Q: What does HSE06 hybrid DFT give for AlSbO4 [Cmcm]?
A: The theoretical energy gap is 3.25 eV.

Q: What does r2SCAN meta-GGA give for Ca4Sn2Te7Se [Pm, monoclinic]?
A: The lowest optical phonon frequency at Γ (imaginary shown as negative) is 16.64 cm^-1.